First-principles data

CHGNet 0.3.0 (machine-learned potential) predicts that GaAlN<sub>2</sub> (P3m1, #156) (uniaxial strain ∥ [0001]: +1%) has a volume per atom of 11.2 Å³/atom.